PBEsol+SOC gives ZrTaCo2Ni2 [Imm2] an enthalpy of mixing ΔH_mix from the F-43m end members ZrTaCo4 and ZrTaNi4 of -3.268 meV per atom.
BEEF-vdW gives Ni3CoTaZr [#160] an enthalpy of mixing ΔH_mix from the F-43m end members ZrTaCo4 and ZrTaNi4 of -3.278 meV per atom.